Computed values

Within GGA-PBEsol, Ba₃SrGe₂O₆ (P-3m1, no. 164) ((10-10)-plane biaxial strain: +2%) (remark: doubtful) is found to have an electron band mass of 0.97 m0.
Within GGA-PBEsol, wurtzite-derived beryllium silicon nitride ((010)-plane biaxial strain: -1.5%) is found to have an electron band mass of 0.47 m0.
LuSiO (R-3m, no. 166) (under +1.12% shear between [11-20] and [1-100]) was studied in r²SCAN (remark: doubtful), where its electron band mass equals 0.27 m0.
CAtN (R3m, no. 160) was studied in rVV10 (remark: doubtful), where its electron band mass equals 0.90 m0.
Within HSE, RbTe (P-62m) (at 0.5 GPa) is found to have an electron band mass of 0.24 m0.
Within SG4, C₂H₅O₃Re (P2₁/c, no. 14) (external pressure of 6 GPa) is found to have an electron band mass of 3.03 m0.
C₁₀H₆S₂ (P-1, no. 2) (external pressure of 1.5 GPa) was studied in DFT-LDA, where its electron band mass equals 1.34 m0.
Cd2Si2Sb3P (C2) was studied in r²SCAN, where its electron band mass equals 0.11 m0.
SZO (Cmcm, no. 63) (external pressure of 2.5 GPa) was studied in GGA-PBEsol, where its electron band mass equals 0.60 m0.
Sr₃ZnS₄ (P4/mmm, no. 123) was studied in GGA-PBEsol, where its electron band mass equals 0.25 m0.
In the lab, unstrained TiO2 (anatase, I41/amd) shows an electron mass of 1 m_e (smallest effective mass, slightly oxygen-deficient). Within r²SCAN, ramsdellite titanium dioxide (Pnma, no. 62) (ε = +3% along [010], all other strain components zero) is found to have an electron band mass of 2.70 m0.
Ag₃TlZrS₄ (P-43m, no. 215) was studied in rMGGAC, where its electron band mass equals 0.69 m0.